First-principles data

the first transition state in the aqueous cleavage of the Si-N bond of Si(OH)2-NH in the ring Si(OH)2NH(SiH2NH)3 (a cluster model of silicon nitride) by F⁻ (3 further explicit waters, etchant at 1 mol/L, associative path; at this point: Si-F forms) was studied in ωB97M-V/SMD//B3LYP-D4, where its Wiberg bond index of the Si–N bond to the leaving group equals 0.73, its net atomic charge of the silicon centre from intrinsic atomic orbitals equals 1.82 e, its IAO partial charge of the leaving nitrogen atom equals -1.19 e and its Wiberg bond order (WBO) of the forming silicon–fluorine bond equals 0.13. Within ωB97M-V/SMD//B3LYP-D4, the transition state in the aqueous cleavage of the Si-N bond of Si(OH)3-N(SiH3)2 (a cluster model of silicon nitride) by water (helped by F⁻) (3 further explicit waters, etchant at 1 mol/L, direct path with no adduct; at this point: Si-O forms, Si-N breaks and H transfer) is found to have a Wiberg bond index of the Si–N bond to the leaving group of 0.29, a net atomic charge of the silicon centre from intrinsic atomic orbitals of 1.82 e, an IAO partial charge of the leaving nitrogen atom of -1.11 e and a Wiberg bond order (WBO) of the forming silicon–oxygen bond of 0.49. Within ωB97M-V/SMD//B3LYP-D4, the second intermediate that forms as water, with the help of H<sub>3</sub>PO<sub>4</sub>, splits the Si–N bond of the silicon nitride model cluster Si(NH<sub>2</sub>)<sub>3</sub>-NHSiF<sub>3</sub> in aqueous solution (3 further explicit waters, etchant at 1 mol/L, associative path; at this point: adduct) is found to have a Wiberg bond index of the Si–N bond to the leaving group of 0.73, a net atomic charge of the silicon centre from intrinsic atomic orbitals of 1.75 e, an IAO partial charge of the leaving nitrogen atom of -1.21 e and a WBI(Si–O, new bond) of 0.47. the fourth transition state in the aqueous cleavage of the Si-N bond of Si(NHSiH3)2F-NHSiH3 (a cluster model of silicon nitride) by HF with HCl (3 further explicit waters, etchant at 1 mol/L, its parts already together, associative path; at this point: H transfer) was studied in ωB97M-V/SMD//B3LYP-D4, where its Wiberg bond index of the Si–N bond to the leaving group equals 0.43, its net atomic charge of the silicon centre from intrinsic atomic orbitals equals 1.83 e and its IAO partial charge of the leaving nitrogen atom equals -0.92 e.